Simulation summary

Within r2SCAN, triclinic BiO5PPb (space group No. 2) is found to have an electronic permittivity of 4.06, an ionic permittivity of 16.7, a refractive index of 2.02, a birefringence of 0.062, a reflectance below the gap of 0.113 and an electronic polarisability of 14.7 Å³ per formula unit.
rhombohedral BaCoO8P2 (space group No. 148) (600 K) was studied in r2SCAN+U, where its lattice thermal conductivity (a) equals 3.7 W/(m K), its lattice thermal conductivity (b) equals 3.7 W/(m K) and its lattice thermal conductivity (c) equals 1.7 W/(m K).